When a shorted capacitor of polar (Pca21) Hf0.5Zr0.5O2 (001) between W(110) electrodes (8 cation planes thick, ordered alloy, at -2% biaxial strain, bcc W strained to fit the film, abrupt single-domain model, polarization counted from cubic fluorite, at the interface that the polarization points toward) is calculated with r²SCAN+rVV10 (remark: not checked against measurements), the 2D density of O(film)···W(electrode) close contacts is 9.2 per nm², the shortest distance from a film oxygen atom to an electrode tungsten atom is 2.03 Å, the mean contact distance between the film's oxygen and the electrode's tungsten atoms is 2.10 Å, the 2D density of Zr(film)···W(electrode) close contacts is 15.8 per nm², the shortest distance from a film zirconium atom to an electrode tungsten atom is 2.82 Å and the mean contact distance between the film's zirconium and the electrode's tungsten atoms is 3.25 Å.